Computed values

According to transition-state theory on r2SCAN+rVV10, the reaction C4H11O3Si* + H2O → Si(nBu)(OH)3 + OH* at a full inhibitor layer of butyltrihydroxysilane (bound by Si(nBu)(OH)3 + OH* → SiC4H11O3* + H2O; 4.2 per nm²) on amorphous HfO2 surface with an OH density of 6.7 nm⁻² (supercell area 1.19 nm², p_gas = 10 Pa) (remark: this method missed its lab check on layers' densities and losses; one patch of a glass that a learned potential made; the reference surface relaxed to a lower form) has an Arrhenius desorption energy E_des of the gaseous product, T = 250 °C of 1.33 eV, a log10 of the pre-exponential factor for product desorption in s⁻¹ at 250 °C of 21.1 and a log10 of the desorption rate constant of the gaseous product in s⁻¹ at 250 °C of 8.4. According to ωB97M-V//r2SCAN+rVV10, (ethylcyclopentadienyl)(pyrrolyl)ruthenium adsorbed on a full inhibitor layer of (dimethylamino)trimethylsilane (bound by SiMe3(NMe2) + H* → SiC3H9* + C2H7N; 2.8 per nm²) on amorphous SiO2 surface with an OH density of 4.1 nm⁻² (in-plane cell area 1.45 nm²) (remark: not checked against measurements; one patch of a glass that a learned potential made; the slab has a lower form) has an energy of molecular adsorption, with negative values meaning bound of -0.75 eV. According to optB88-vdW//r2SCAN+rVV10, the reaction MoH(C5H5)2* + H2 → MoH2(C5H5)* + CpH on TiN(111), with a full layer of O in the places of the next N, and H on one O in three, carrying the product of O-H* + MoCp2H2 → O-MoH(C5H5)2* + H2 (in-plane cell area 0.93 nm²) (remark: not checked against measurements; from a constrained structure, not a true saddle; the precursor's own reaction is doubtful; the reference surface relaxed to a lower form) has a transition-state energy relative to the adsorbed state of 1.41 eV and a saddle-point energy relative to the isolated reactants of 1.27 eV. According to transition-state theory on optB88-vdW//r2SCAN+rVV10, the reaction [C4H9S]* + HfCp(OMe)3 → OMe* + [C4H9S]Hf(C5H5)(OMe)2 (HfCp(OMe)3 = (cyclopentadienyl)trimethoxohafnium) at a full inhibitor layer of butanethiol (bound by BuSH → C4H9S* + ½ H2; 6.1 per nm²), less one molecule per cell, on clean (111) surface of copper (supercell area 1.48 nm², p_gas = 10 Pa) (remark: not checked against measurements; from a constrained structure, not a true saddle; with estimated vibrations) has an Arrhenius activation energy of the reaction from the adsorbed state at 250 °C of 3.39 eV, a log10 k_fwd (k_fwd in s⁻¹, adsorbed reactant) at 250 °C of -22.1 and a log10 of the reaction probability per surface collision at 250 °C of -31.4. According to transition-state theory on ωB97M-V//r2SCAN+rVV10, the reaction O-H* + Si(nPr)(OMe)3 → O-Si(nPr)(OMe)2* + MeOH (Si(nPr)(OMe)3 = trimethoxy(propyl)silane) on β-Si3N4(0001) surface terminated with 6.0 OH nm⁻² and 6.0 NH nm⁻² (supercell area 1.50 nm², p_gas = 10 Pa) (remark: r2SCAN+rVV10 missed its lab check on sticking probabilities; a lower path may exist; the slab has a lower form) has an Arrhenius activation energy of the reaction from the adsorbed state at 250 °C of 1.18 eV, a log10 k_fwd (k_fwd in s⁻¹, adsorbed reactant) at 250 °C of 0.3, a log10 of the rate constant of the reverse reaction in s⁻¹ at 250 °C of 1.5 and a log10 of the reaction probability per surface collision at 250 °C of -9.3. At the r2SCAN+rVV10 level, tricarbonyl(trimethylenemethane)ruthenium adsorbed on a full inhibitor layer of pinacolborane (bound by HBpin → BC6H12O2* + ½ H2; 2.5 per nm²), less one molecule per cell, on clean (0001) surface of ruthenium (in-plane cell area 1.57 nm²) (remark: not checked against measurements) shows an energy of molecular adsorption, with negative values meaning bound of -4.09 eV. At the transition-state theory on r2SCAN+rVV10 level, the reaction MoO2Cl2 → MoOCl2* + O* at a full inhibitor layer of ethanol (bound by EtOH → C2H5O* + ½ H2; 6.7 per nm²), less one molecule per cell, on clean (110) surface of tungsten (supercell area 1.48 nm², p_gas = 10 Pa) (remark: not checked against measurements; from a constrained structure, not a true saddle; other bonds change too; the reference layer relaxed to a lower form; the top may be a constrained point on the way into the layer; the top of the way in, as none of the reaction's own was located; with estimated vibrations) shows a log10 of the rate constant of the reverse reaction in s⁻¹ at 400 °C of -11.2.